Ba11Te9F4 (space group R-3m)
functional: r2SCAN+rVV10
calculated minimum direct band gap: 2.32 eV

Sn₂HfS₆ (space group P3̄m1, no. 164)
functional: DFT-HSE06
calculated minimum direct band gap: 2.52 eV

Ag2SiSe3 (space group Cmc21)
functional: DFT-HSE06
calculated minimum direct band gap: 1.80 eV

Tl₃SbO₄ (space group P2/c, no. 13)
functional: DFT-HSE06
calculated minimum direct band gap: 1.48 eV